ωB97M(2)//PBE0-D3(BJ) run on gaseous NiCl2(CO) (remark: a ground state's spin is unsure) finished: broken-symmetry (BS) singlet energy referenced to the triplet = -5.7 kJ mol⁻¹
LC-ωPBE-D3(BJ)/SMD//B3LYP-D4 run on breaking of the silicon-silicon bond in Si(SiH3)2F-SiH3 (a molecular model of silicon) by HF under aqueous conditions, 3 additional explicit H₂O, etchant at 1 mol L⁻¹, associative reaction path (remark: this method missed its lab check; the change with temperature is unreliable; the vibrations don't confirm a saddle) finished: decadic logarithm of the Eyring–Polanyi rate per bond in s⁻¹ at 80 °C with etchant at 1 mol dm⁻³ = -3.9
r2SCAN ΔSCF on r2SCAN+rVV10 geometries run on SiO2(101) (α-cristobalite, single SiOH: 4.9 nm⁻²), Cl atom (in CH3Cl3Ta; bonded to Ta; accepting an H bond from O; one of 3 alike) of the adsorbed product of the step O-TaCl4* + AlMe3 → O-TaMeCl3* + AlMe2Cl (earlier: TaCl5 binds at O-H and loses Cl as HCl), 0.61 nm⁻² coverage (remark: not checked against measurements; the product may have lower forms) finished: ΔEB(Cl 2p3/2) vs. the mean for inequivalent Ta-bound Cl in TaCl5(g) = -0.99 eV, initial-state part of the Cl 2p3/2 shift (relative to Cl bonded to Ta in gaseous TaCl5, the mean over its unlike such atoms) = -0.41 eV, final-state (screening) part of the Cl 2p3/2 shift (relative to Cl bonded to Ta in gaseous TaCl5, the mean over its unlike such atoms) = -0.58 eV
HSE06 on r2SCAN geometries run on amorphous GaZnO_x (Ga/Zn = 1/1), Ga atom (bonded to 4 O; 3.80 Å from the defect) at an O vacancy (charge 0; the missing O was bonded to 1 Ga and 3 Zn; nearest metals Ga at 1.6 Å, Zn at 1.8 Å, Zn at 2.5 Å, Zn at 2.7 Å and Ga at 3.6 Å) (remark: such values missed their lab check; a learned potential made the glass) finished: C_Q(⁷¹Ga) = 20.3 MHz
PW6B95-D3(BJ)//ωB97X-D3(BJ) run on product complex of the gas-phase reaction Hf(N(CH3)2)3Cp + cyclo[NHSiH2NHSiH2] → Hf(cyclo[NSiH2NHSiH2])(N(CH3)2)2Cp + HN(CH3)2, singlet; second reactant: a molecular model of a silazane ring of two Si; surface modeled: silicon nitride (remark: not checked against measurements; a structure keeps a stray imaginary mode) finished: enthalpy relative to the separated reactants at 298 K = -85.7 kJ mol⁻¹
RPBE ΔSCF on r2SCAN+rVV10 geometries run on bare NiSi(010), in the setting Pnma, whose b is the shortest axis, F atom (in F5W; bonded to W; F-W 1.89 Å) of reacted WF6 (split into F5W (on Si) and F (on Si)), coverage 0.89 per nm² (remark: its lab check passed, but had no case like this; the thin slab distorts; the surface is metastable, as it has a lower form; other products may be lower) finished: F 1s core-level binding energy relative to EF (calibrated against one experimental peak) = 685.09 eV
HSE06 on r2SCAN+rVV10 geometries run on tetragonal (P42/nmc) ZrO2, clamped to the polar phase's (001) plane at 0% biaxial strain, in its own lowest orientation (remark: the same calculation in r2SCAN+rVV10 missed its lab check) finished: energy relative to the polar orthorhombic Pca2_1 film = 37.0 meV per formula unit
r2SCAN+rVV10 run on bare Ir(111) finished: electron work function = 5.63 eV
binary-encounter-Bethe (BEB) theory on Hartree-Fock orbitals with an ωB97M-V threshold run on gaseous CdF, name: cadmium monofluoride (remark: not checked against measurements) finished: total electron-impact ionization cross section at 70 eV = 4.99 Å², total electron-impact ionization cross section at 100 eV = 5.16 Å², total electron-impact ionization cross section at 200 eV = 4.61 Å², total electron-impact ionization cross section at 500 eV = 3.04 Å², total electron-impact ionization cross section at 1000 eV = 1.94 Å²
one-shot HSE06 on r2SCAN+rVV10 orbitals and geometries run on free-standing (100) slab of tetragonal (P42/nmc) HfO2 with 8 cation layers, hkl in the 3.6 × 3.6 × 5.2 Å cell setting, O → 2 F substitution at a coverage of 2 per 37 Å² on each surface (remark: not checked against measurements; it may have no barrier to the lower form; only metastable; the k-mesh can miss a band edge) finished: ionisation energy (mean of both faces) = 10.73 eV, Eea averaged over the two sides = 4.14 eV, theoretical energy band gap (counting any surface states) = 6.59 eV
RPBE on rescaled r2SCAN geometries run on NiSi2 (space group Fm-3m), free-standing 0.43 nm diameter [100] nanowire, 6 atoms per repeat, as Ni2Si4, 300 K, current along the wire (remark: not checked against measurements; partly reconstructed from the ideal cut; gapped, so only thermal carriers conduct and the value is very unsure) finished: Sharvin conductance = 0.278 G₀, ballistic electrical conductance divided by cross-section area = 0.144 ×10¹⁵ S/m², bulk-normalized ballistic conductance per area = 0.253, CRTA conductivity divided by the bulk value at identical τ = 0.0972
PBE0-D3(BJ)//ωB97M-V run on the gas-phase reaction Mo(NtBu)2(Me-amd)2 + NH3 → Mo(NtBu)2(NH2)(Me-amd) + HMe-amd, Me-amd: N,N'-dimethylacetamidinato (remark: not checked against measurements; the saddle lies below the separated products; the barrier from the reactants' complex may be much higher) finished: single-step enthalpy of the transition state relative to separated reactants at 298 K = 14.4 kJ mol⁻¹
r2SCAN+rVV10 run on a 3-atom Co cluster on Al(111), lowest flat-lying form finished: r_min(Co-Co) within the cluster = 2.31 Å, distance to the nearest surface Al atom = 2.36 Å, ms of the cluster (Hirshfeld, net) = 4.8 μB, cluster–support adhesion energy, E_adh (gas-phase cluster fixed in the adsorbed geometry as reference, positive for binding) = 6.86 eV
r2SCAN+rVV10 run on polar orthorhombic (Pca21) ZrO2 with Lu on 3.12% of the cation sites and Nb on 3.12% of the cation sites, stress-free, one quasi-random Zr30LuNbO64 cell, lowest unconstrained path found for polarization reversal in 32 formula units finished: transition-state volume per cation = 33.95 Å^3, theoretical energy band gap (at the transition state) = 3.81 eV
r²SCAN run on HfO2:Zr in the polar orthorhombic phase at 25% cation substitution, the dopants filling adjacent (010) cation planes in turn, 0 GPa, relaxed Hf24Zr8O64 supercell, single domain, 1-axis on the long axis, 3-axis on the polarization vector as defined from cubic fluorite (remark: not checked against measurements) finished: stiffness tensor element c11 = 382 GPa, stiffness tensor element c22 = 411 GPa, stiffness tensor element c33 = 403 GPa, stiffness tensor element c23 = 132 GPa, stiffness tensor element c13 = 110 GPa, stiffness tensor element c12 = 146 GPa
r2SCAN+rVV10 run on wurtzite AlN with Zn on 18.8% of the cation sites and compensating vacancies on 6.25% of the N sites, stress-free, one quasi-random Al39Zn9N45 cell, single domain finished: frozen-ion piezoelectric stress coefficient e33 = -0.38 C m⁻², e33 − e33^(0), with e33^(0) the clamped-ion term = 1.79 C m⁻², clamped-ion elastic stiffness C33 = 412 GPa